Simulation summary

Calculations on AuIn₃ (P4₂/mnm, #136) with PBE yield a density of states within about 0.4 eV of the Fermi level of 0.413 states/eV per atom.
Calculations on Co₂Ni₂RuSi₁₀ (I4mm, #107) with PBEsol yield a density of states within about 0.4 eV of the Fermi level of 0.290 states/eV per atom.
With PBEsol, we obtain for Au₂PdPt (P2/m, #10) (-1.5% uniaxial strain parallel to [100]) (remark: doubtful: the average over energy may be far from the value at the Fermi level itself, and can even change the other way) a density of states within about 0.4 eV of the Fermi level of 0.641 states/eV per atom.
In experiments on HgMn (Pm-3m), the ordered moment is 3.7 μB (powder, for Mn, neutron diffraction). Calculations on CsCl-type HgMn (Pm3̄m, #221) with r²SCAN yield a density of states within about 0.4 eV of the Fermi level of 0.440 states/eV per atom and a largest spin moment on one atom of 4.051 μB.
Calculations on B₂SiV₅ (I4/mcm, #140) (ε_biax = +1% in the (001) plane) with WC yield a density of states within about 0.4 eV of the Fermi level of 0.498 states/eV per atom.
Calculations on ordered Hf₁.₅Zr₀.₅Mo₀.₅W₀.₅N₃ (R3, #146) (ε_biax = -1.2% in the (0001) plane) with PBEsol yield a density of states within about 0.4 eV of the Fermi level of 0.383 states/eV per atom, an energy relative to the unstrained cell of 5.740 meV/atom and a mean in-plane stress, positive in tension of -7.010 GPa.
Calculations on TaNb5C6 (P-6) (+2% biaxial strain in the (0001) plane, other dimensions held) with PBEsol yield a density of states within about 0.4 eV of the Fermi level of 0.568 states/eV per atom, an energy relative to the unstrained cell of 15.29 meV/atom and a mean in-plane stress, positive in tension of 9.941 GPa.
With PBE, we obtain for TaCo4Al (P-3m1) (no spin) a density of states within about 0.4 eV of the Fermi level of 1.329 states/eV per atom and an energy relative to the ferromagnetic start of 15.61 meV per Co atom.